a-Al2O3/a-SiO2 interface with a nearby oxygen vacancy, a-SiO2 side, 5.9 Å from interface 1, site with 2 Si nearest neighbors by HISS (remark: one site in one model; shallow levels aren't counted) → stable charge with the Fermi level at the VBM of amorphous Al2O3 2 e, stable charge with the Fermi level at the CBM of amorphous Al2O3 -1 e